Computed values

crystal & space group & system & method & remark & result \\
\hline
ZrPd₂Si₂ & I4/mmm, #139 & germanium-on-silicon substitution (GeSi), substitution level 1/10 & PBEsol & - & density of states within about 0.4 eV of the Fermi energy 0.517 states/eV per atom \\
AlInGa₂O₆ & P3₁, #144 & - & r²SCAN & - & atomic volume 14.3 Å³ per atom \\
delafossite ScAgO2 & R-3m & - & MACE-MPA-0 (machine-learned potential) & - & atomic volume 14.3 Å³ per atom \\
CsIF (110) & I4/mmm, #139 & d_slab = 9.3 Å & HSE06 & - & ionization energy 5.94 eV \\
SmCoSb₂ (100) & P4/nmm, #129 & d_slab = 6.4 Å & PBEsol & - & workfunction 3.65 eV \\
CoPtPdNi₅ & P4/mmm, #123 & - & r²SCAN & - & density of states within about 0.4 eV of the Fermi energy 1.021 states/eV per atom; degree of spin polarisation around E_F -65.54 %; highest spin moment of any atom 2.103 μB \\
Ta₃Te₄ & P6₃/m, #176 & - & PBEsol & - & density of states within about 0.4 eV of the Fermi energy 0.387 states/eV per atom; Hill shear modulus 47.41 GPa; polycrystalline Young's modulus (Hill) 116.8 GPa; c11 112.8 GPa; c12 36.21 GPa; c13 54.20 GPa \\
HfFeGe & I4/mmm & - & r²SCAN & - & density of states within about 0.2 eV of the Fermi energy 0.493 states/eV per atom; degree of spin polarisation around E_F 7.72 %; highest spin moment of any atom 2.323 μB \\
TiNbO₄ (100) & Pmma, #51 & d_slab = 3.9 Å & LDA & - & density of states within about 0.2 eV of the Fermi energy 0.581 states/eV per atom; degree of spin polarisation around E_F -9.63 %; highest spin moment of any atom 0.311 μB \\
In₃Al₃PSb₅ & P3m1, #156 & neutral phosphorus-on-aluminum antisite (PAl) (site 2 of 3), 36-atom cell, μ_i = μ_i(pure element) & MS-B86bl & - & energy of formation 1.90 eV \\
SnGe₇SeTe₇ & P1, #1 & - & HSE06 & - & theoretical largest energy gap near the Fermi level 0.457 eV; theoretical energy gap between occupied and unoccupied states 0.457 eV \\
BaNi₂As₂O₈ & R-3, #148 & aluminum-on-nickel substitution (AlNi), substitution level 1/8 & PBEsol & - & substitutional energy -4.62 eV \\
BaFeP & P4/nmm, #129 & neutral phosphorus vacancy (VP), 24-atom cell, μ_i = μ_i(pure element) & PBEsol & - & energy of formation 5.11 eV \\
W₂Co₃Cu₂Ni & C2, #5 & - & LDA & - & density of states within about 0.4 eV of the Fermi energy 0.618 states/eV per atom \\
Ti₄O & Pmmm, #47 & neutral titanium vacancy (VTi) (site 2 of 6), 30-atom host supercell & r²SCAN & doubtful: the average over energy may be far from the value at the Fermi level itself, and can even change the other way & density of states within about 0.4 eV of the Fermi energy 0.750 states/eV per atom \\
SrB₂C₂ & - & (100)-oriented film, ~8 Å thick ({110} of the parent tetragonal lattice) & HSE06+BSE & - & electron–hole binding energy of the lowest direct excitonic state 0.918 eV; excitation energy of the lowest-lying bright excitonic state 1.464 eV \\
Zn₂Si₂P₃As & C2, #5 & tin-on-arsenic substitution (SnAs), substitution level 1/4 & r²SCAN & - & substitutional energy 2.08 eV \\
Ti₄GaSn & P-6m2, #187 & - & rev-vdW-DF2 & doubtful: it includes the strain energy of another functional's geometry & formation energy from the elements -0.32 eV/atom \\
Hf₆RuGa₂ & P-62m, #189 & - & mBEEF & - & density of states within about 0.4 eV of the Fermi energy 0.955 states/eV per atom \\
ordered SnSe₁.₅S₀.₅ & - & ultrathin sheet & HSE06@PBE & - & theoretical E_g 1.47 eV \\
Rh3Pd & P4/mmm & Ru substituting for Rh (next to 12 Rh), 1 in 24 & r²SCAN & - & substitutional energy -0.13 eV \\
hcp Ca (0001) & P6₃/mmc, #194 & d_slab = 9.6 Å & r²SCAN+D4 & doubtful & density of states within about 0.2 eV of the Fermi energy 1.431 states/eV per atom \\
Rh₂InSi & P4/mmm, #123 & - & r²SCAN & - & density of states within about 0.4 eV of the Fermi energy 0.299 states/eV per atom \\
Ga₃Fe₅N & I4mm, #107 & - & PBEsol+DMFT & - & theoretical E_g 0.00 eV \\